First-principles data

Within HSE, InGa2N3 [Cmc21, #36] is found to have a calculated min. direct gap of 2.16 eV and a calculated fundamental gap including spin–orbit effects of 2.16 eV.

the Zn4O3Se (110) surface [I-42m, #121] was studied in r²SCAN, where its surface energy γ equals 0.70 J/m2.

LiNi4Si [Cmmm, #65] was studied in linear response in r2SCAN, where its electron-phonon coupling constant λ equals 0.16.

the WMoB (113) surface [Fmmm, #69] was studied in GGA-PBEsol, where its vacuum work function equals 4.83 eV.

Within GGA-PBEsol, Mn2Fe3Al3 [Immm, #71] is found to have an average transport spin polarization P (phonon scattering only) of 61 %, a phonon-limited current spin polarization P, maximized over direction of 72 %, a magnitude of the mean spin polarization P of the phonon-limited conductivity of 61 % and a lowest principal resistivity ρ_min at 300 K (phonon scattering only) of 18.18 μΩ cm.

Within r2SCAN+rVV10, NaBiS2 [R-3m, #166] is found to have a ΔE_f of -0.90 eV/atom.

Within PBEsol, with the gap widened to HSE06's, ZrCl2 [P63/mmc] is found to have an ε_∞ (scissor-corrected to the HSE06 gap) of 8.2 and a total (electronic + ionic) dielectric constant with the gap shifted to that of HSE06 of 8.4.

Within Meep, on r2SCAN with the gap of HSE06, GaGeO3 [P-31m, #162] is found to have a metalens zone efficiency at 365 nm of 51.3 %.

Sc2Ni2Cu [Immm, #71] was studied in anisotropic Eliashberg theory in r2SCAN, where its anisotropic Eliashberg Tc with the r2SCAN functional (incl. SOC correction, if any) equals 0.0 K.

sulphotsumoite (Bi3Te2S) was studied in r2SCAN+rVV10, where its magnetization M equals 0.00 μ_B/atom.

Cu3PS4 [Pmn21] was studied in DD-r2SCANH with spin-orbit coupling, where its calculated bandgap energy equals 2.18 eV.

Within r²SCAN, Ba4Bi3O11 [Amm2, #38] is found to have a magnetization M of 0.00 μ_B/atom.

YMg2In3 [Pmmm] was studied in r²SCAN, where its D_calc equals 5.60 g/cm³, its formation energy ΔE_cp relative to the most competing phases equals 95 meV atom⁻¹, its cohesive energy equals 2.75 eV/atom and its N(E_F) equals 0.41 per eV per atom.

ScIr3B2 [P-62m, #189] was studied in r²SCAN, where its ⟨ε_2^inter⟩ (λ = 800–2500 nm) equals 15.7, its mean absorption cross section per unit volume of a small sphere in water at wavelengths from 700 to 1350 nm equals 3.5 μm² per μm³ and its mean absorption cross section per unit volume of a small sphere in water at wavelengths from 400 to 700 nm equals 10.4 μm² per μm³.

LaPd3Se4 [Pm-3n, #223] was studied in r2SCAN+rVV10, where its modulus of rigidity (G) equals 28 GPa and its elastic modulus equals 76 GPa.

Within r2SCAN+rVV10, the Dy2CdTe4 (100) surface [Fd-3m, #227] is found to have a surface energy γ of 0.50 J/m2.